Simulation summary

According to SCAN, rhombohedral GeO6SiSn2 in R3 (remark: doubtful: it includes the strain energy of another functional's geometry) has an energy of formation of -2.0 eV per atom. According to DFT (PBEsol), trigonal RuCo2Si6 (ruthenium cobalt silicide) in P-3m1 has a volume of 13 Å³ per atom. According to DFT (PBEsol), orthorhombic Sr2ZrHfO6 (strontium zirconium hafnium oxide) in Amm2 has a lattice constant a of 8.222 Å, a lattice constant b of 5.810 Å, a lattice constant c of 5.848 Å, a density of 6.431 g/cm³, a mean distance to the nearest neighbour of 2.158 Å and a shortest distance from Zr to another atom of 2.027 Å. According to DFT-LDA, zincblende SeZn in F-43m has a birefringence (extraordinary less ordinary index) of 0.000. At the rev-vdW-DF2 level, B2NAs in P-6m2 (on the lattice of B2NP) shows a hole mass (harmonic mean over directions) of 0.074 m_e. According to DFT (PBE), cubic Ba2ZrTiO6 (barium zirconium titanium oxide) in Fm-3m (under 10 GPa pressure) (remark: doubtful) has a lowest optical phonon at the zone centre (negative if imaginary) of 108.1 cm⁻¹. At the PBE+D3(BJ) level, 6H-CSi (P63mc before relaxation) shows an energy relative to the P3m1 structure of -0.31 meV/atom. At the SevenNet-l3i5+D3(BJ) (machine-learned potential) level, PbTiO3 in R3m shows an energy relative to the Pm-3m structure of -12.90 meV/atom. According to DFT (PBE), tetragonal Co-Ni-Pt-Cu compound Co2NiPtCu4 in P4mm has a volume of 12 Å³ per atom. According to DFT-LDA, Sr2TiCoO6 in P4/mmm (+3% uniaxial strain along [001]) has a density of states within about 0.2 eV of the Fermi level of 0.494 states/eV per atom and a spin polarisation near the Fermi level of -88.94 %. At the r2SCAN meta-GGA level, monoclinic YSc2N3 (yttrium scandium nitride) in C2/m (remark: doubtful) shows a mean electron mass of 0.23 electron masses. At the DFT (PBE) level, La2ScTiO6 in P4/mmm (at 3 GPa) (remark: doubtful) shows a net moment of 0.0 μB per atom. At the DFT (PBE) level, trigonal MgZnSe2 (magnesium zinc selenide) in P3m1 (+0.8% biaxial strain parallel to (0001)) shows an energy relative to the unstrained cell of 0.831 meV/atom and a mean in-plane stress, positive in tension of 0.736 GPa. At the LDA (VWN) level, CdBeTiPb2 in P4/nmm (remark: doubtful) shows a net moment of 0.0 μB per atom. According to PET-MAD-S 1.6 (machine-learned potential), NaAlSi in P4/nmm (+0.75% uniaxial strain along [001]) has a lowest optical phonon at the zone centre (negative if imaginary) of 128.5 cm⁻¹. According to PBE+U, tetragonal Eu-Pd-Sn compound EuPd2Sn2 in P4/nmm has a net moment of 1.4 μB per atom. At the r2SCAN meta-GGA level, rhombohedral AlAsPSb in R3m (remark: doubtful: it includes the strain energy of another functional's geometry) shows an energy of formation of -0.1 eV per atom. According to DFT (PBEsol), orthorhombic Ni4ZnO5 (nickel zinc oxide) in Immm has a longest distance from Ni to its first shell of neighbours of 2.094 Å. At the MACE-MPA-0+D3(BJ) (machine-learned potential) level, monoclinic F2H4N2Sn in C2/m ([001]–[010] shear strain: +1.5%) shows an energy relative to the unstrained cell of -0.027 meV/atom and a shear stress of -0.054 GPa. According to PET-OMAD-S (machine-learned potential), W2CrO9 in P-3m1 has a lowest optical phonon at the zone centre (negative if imaginary) of -257.1 cm⁻¹. At the PET-OMat-S (machine-learned potential) level, BaYMn2O5 in P4/mmm (remark: not the ground state) shows an elastic constant C44 of 42.47 GPa, a Poisson's ratio (Hill average) of 0.282, a longitudinal speed of sound in a polycrystal of 5.853 km/s, a transverse speed of sound in a polycrystal of 3.224 km/s and an elastic Debye temperature of 446.8 K. At the DFT (PBEsol) level, monoclinic GeO6Si2 in C2 (under uniaxial strain of +2.4% in the [001] direction) shows a lattice constant a of 8.606 Å, a lattice constant b of 4.922 Å, a lattice constant c of 5.644 Å, a density of 3.123 g/cm³, a mean distance to the nearest neighbour of 1.640 Å and a mean transverse strain of -0.438 %. At the DFT (PBEsol) level, monoclinic Ge3N8Si2Sn in Pm shows a shortest distance from Sn to its first shell of neighbours of 1.954 Å and a longest distance from Sn to its first shell of neighbours of 2.035 Å. According to DFT (PBEsol), rhombohedral MgZnO2 (magnesium zinc oxide) in R-3m (remark: without LO-TO splitting) has a top optical phonon of 614 cm⁻¹.